Formula	Space group	Case	Functional	Remark	⁸⁷Sr quadrupolar coupling constant C$_Q$ [MHz]
HfO2	Pca21	Sr on Hf's site next to Ta on Hf's site, charge -2, spin 1/2, about C1 symmetry, nucleus: Sr with 8 O at 2.27 to 3.05 Å, part of the defect, 3.7 Å from the atom with the most spin	r2SCAN on HSE06 geometries	the electron may be partly the host's own; the sign means little, as η is near 1	-46.7